First-principles data

Formula & Symmetry & Case & Theory & Remark & Result \\
\hline
CuSiO3 & Pmma & vanadium incorporated on the Cu sublattice, x_V = 25% & r2SCAN+D3(BJ) & not the ground state; doubtful & net spin moment of the cell 4 μB; largest spin moment on one atom 1.619 μB \\
CaC2N2S2 & C2/c & Y_Ca, x_Y = 25% & LDA & doubtful & net spin moment of the cell 0.333 μB; largest spin moment on one atom 0.142 μB \\
In4Al2P3As3 & P3m1 & Si substituting for Al (site 1 of 2), 1 in 8 & r²SCAN & doubtful: the moment doesn't fit the electron count, so bands are partly filled on this k-mesh & net spin moment of the cell 0.556 μB; largest spin moment on one atom 0.120 μB \\
Zn4Mg3O7 & C2/m & neutral V_Zn (site 2 of 2), 28-site supercell & MS0 & - & net spin moment of the cell 2 μB; largest spin moment on one atom 0.278 μB \\
spinel Ga2ZnO4 & - & Rh_Zn, x_Rh = 25% & LDA & - & net spin moment of the cell 3 μB; largest spin moment on one atom 2.118 μB \\
Hg2Cd6PS7 & Amm2 & pair in the close arrangement & r²SCAN & doubtful: the moment doesn't fit the electron count, so bands are partly filled on this k-mesh & net spin moment of the cell 0.815 μB; largest spin moment on one atom 0.179 μB \\
PtKRbTe2 & Imm2 & neutral V_Pt, 40-site supercell & PBEsol & - & net spin moment of the cell 1.982 μB; largest spin moment on one atom 0.213 μB \\
RhBa3C3N3 & P63/m & Al_C, 1/12 substitution & HLE16 & doubtful & net spin moment of the cell 1.002 μB \\
cubic BaSnO3 & Pm-3m & Ru substituting for Sn, 1 in 8 & mBEEF & - & net spin moment of the cell 2 μB; largest spin moment on one atom 1.424 μB \\
Cu2CdSiS4 & Pmn21 & Ta substituting for Cu, 1 in 8 & PBEsol & doubtful: the moment doesn't fit the electron count, so bands are partly filled on this k-mesh & net spin moment of the cell 1.778 μB; largest spin moment on one atom 0.605 μB \\
ZnPd2Pt5 & Pbam & Mn_Pt (site 3 of 3), x_Mn = 5% & PBEsol & doubtful & net spin moment of the cell 4.221 μB \\
L21 AlCu2Ti & - & vanadium incorporated on the Ti sublattice, x_V = 25% & r²SCAN & doubtful & net spin moment of the cell 2.469 μB \\
RbCl2F & P4/mmm & neutral Li interstitial, 32-atom cell & PBEsol & - & net spin moment of the cell 1 μB; largest spin moment on one atom 0.377 μB \\
LaVO4 & P21/c & Hf substituting for V, 1 in 4 & r2SCAN+rVV10 & - & net spin moment of the cell 1 μB; largest spin moment on one atom 0.662 μB \\
B4N3P & Amm2 & neutral V_P, 64-site supercell & r²SCAN & - & net spin moment of the cell 1 μB; largest spin moment on one atom 0.120 μB \\
Na3GaI4 & I4/mmm & Sn substituting for Ga, 1 in 4 & LDA & doubtful & net spin moment of the cell 0.333 μB; largest spin moment on one atom 0.237 μB \\
ZnSiO3 ilmenite & - & As_Si, 1/8 substitution & PBEsol+SOC & - & net spin moment of the cell 0.925 μB; largest spin moment on one atom 0.227 μB; largest orbital moment on one atom, in size 0.000 μB \\
CuAg3F8 & R-3m & Au_Cu, 1/4 substitution & r²SCAN & - & net spin moment of the cell 0.000 μB; largest spin moment on one atom 1.089 μB \\
Pb5Ge3O11 & P3 & Bi_Pb (site 7 of 9), 1/15 substitution & HSE06 & doubtful & net spin moment of the cell 0.500 μB; largest spin moment on one atom 0.019 μB \\
hexagonal YGaO3 & P63cm & Be substituting for Ga, 1 in 6 & BEEF-vdW & - & net spin moment of the cell 1.001 μB; largest spin moment on one atom 0.478 μB \\
Pb2SeTe & R3m & Sb_Se, 1/7 substitution & revM11 & doubtful & net spin moment of the cell 1 μB \\
Sr3V2O8 & R-3m & Al substituting for V, 1 in 8 & MS-B86bl & - & net spin moment of the cell 2 μB; largest spin moment on one atom 0.470 μB \\
O1-NiO2 & - & Cu_Ni, 1/9 substitution & r2SCAN+D3(BJ)+SOC & - & net spin moment of the cell 1 μB; largest spin moment on one atom 0.489 μB; largest orbital moment on one atom, in size 0.028 μB \\
Sc3InAl4N8 & Pm & O substituting for N (site 3 of 8), 4.17% O & BLYP & doubtful: the moment doesn't fit the electron count, so bands are partly filled on this k-mesh & net spin moment of the cell 0.888 μB; largest spin moment on one atom 0.209 μB \\
CoY2S2Te2O14 & P-1 & Lu_Y, 1/4 substitution & PBEsol & - & net spin moment of the cell 6 μB; largest spin moment on one atom 2.514 μB \\
MnRb4Br6 & R-3c & neutral O_i, 44-site supercell & r²SCAN & - & net spin moment of the cell 20 μB; largest spin moment on one atom 4.637 μB \\
CsFeCl4 & Pnma & neutral Cl interstitial, 24-atom cell & PBEsol+U+SOC & - & net spin moment of the cell 18.99 μB; largest spin moment on one atom 4.050 μB; largest orbital moment on one atom, in size 0.041 μB \\
GaLuB2O6 & R-3 & N_O, x_N = 16.7% & PBEsol & - & net spin moment of the cell 1 μB; largest spin moment on one atom 0.460 μB \\
w-BN & - & Pt_B, 1/24 substitution & PBEsol & - & net spin moment of the cell 0.999 μB; largest spin moment on one atom 0.435 μB \\
AgRbI2 & I-4m2 & neutral Ag_i, 36-site supercell & MGGAC & doubtful: the moment doesn't fit the electron count, so bands are partly filled on this k-mesh & net spin moment of the cell 0.810 μB; largest spin moment on one atom 0.226 μB \\
Cs2LiIrBr6 & P-3m1 & Se substituting for Br, 1 in 18 & r2SCAN+D3(BJ)-ATM & - & net spin moment of the cell 1 μB; largest spin moment on one atom 0.399 μB \\
AcOH & F-43m & As_O, 1/8 substitution & r²SCAN & - & net spin moment of the cell 0.999 μB; largest spin moment on one atom 0.314 μB \\